Calculated properties

Q: What does r²SCAN give for TlMnScSe3 in Cmcm, orthorhombic?
A: The average spin moment per Mn atom including induced moments is 4.84 μ_B.

Q: What does r²SCAN give for FeOF (iron(III) oxyfluoride) in Pmmn, orthorhombic?
A: The average spin moment per Fe atom including induced moments is 4.78 μ_B.

Q: What does r2SCAN+U+rVV10 give for Sn2MoF8 in P-1?
A: The average spin moment per Mo atom including induced moments is 2 μ_B.

Task: estimate the r²SCAN result for BaLa2Mn2O7 in I4/mmm, tetragonal.
Answer: average spin moment per Mn atom including induced moments 3.99 μ_B

Q: What does r2SCAN+U give for CuCrW2O8 in C2/c?
A: The average spin moment per Cr atom including induced moments is 3 μ_B.

Q: What does r²SCAN give for LaVSn3 in P63/mmc?
A: The average spin moment per V atom including induced moments is 1.77 μ_B.

Q: What does r2SCAN+rVV10 give for Gd2GeAt2 in P-3m1, trigonal?
A: The average spin moment per Gd atom including induced moments is 7 μ_B.

Task: estimate the r2SCAN+U result for EuMn2As2 in P-3m1, trigonal.
Answer: average spin moment per Eu atom including induced moments 7.02 μ_B and average spin moment per Mn atom including induced moments 4.59 μ_B

Task: estimate the r2SCAN+U result for Ba2VO4 in P21/c.
Answer: average spin moment per V atom including induced moments 1 μ_B

Q: What does r²SCAN give for yttrium ruthenate pyrochlore?
A: The average spin moment per Ru atom including induced moments is 1.86 μ_B.

Q: What does r²SCAN give for YCoGa in C2/m, monoclinic?
A: The average spin moment per Co atom including induced moments is 0.93 μ_B.

Task: estimate the r2SCAN+U result for Sr2Fe(BO3)2 in C2/m.
Answer: average spin moment per Fe atom including induced moments 4 μ_B